DFT results

Within PBE0-D3(BJ)//ωB97X-D3(BJ), the gas-phase dissociative ionization e⁻ + InCl2(NEt2) → InCl2 + NEt2⁺ (rearranged) + 2 e⁻ (remark: not checked against measurements) is found to have a thermodynamic threshold (T = 0 K) of 7.38 eV.
Within ωB97M-V//ωB97X-D3(BJ), the gas-phase dissociative electron attachment e⁻ + Rh(acac)(C2H4)2 → Rh(acac)(C2H4)⁻ + C2H4 (acac: acetylacetonato) (remark: not checked against measurements) is found to have a thermodynamic threshold (T = 0 K) of 0.58 eV.